Simulation summary

compound	system	theory	remark	relaxation volume (charge -1, Fermi level at the valence band top) [Å³]	relaxation volume (charge -1, Fermi level at the conduction band bottom) [Å³]
beta-silicon nitride	complex formed by aluminum replacing silicon and the nitrogen vacancy, in its lowest form at each charge	r2SCAN	not checked against measurements	2.0	-0.3